Calculated properties

Q: What does LDA give for the (100) surface of SrZnO2 [Pnma] (8.7 Å film) (remark: doubtful: it includes the strain energy of another functional's geometry)?
A: The surface energy σ is 1.38 J m⁻².

Q: What does PBEsol give for the (11-20) surface of MgTi2C [R3m] (6.1 Å film)?
A: The surface energy σ is 2.19 J m⁻².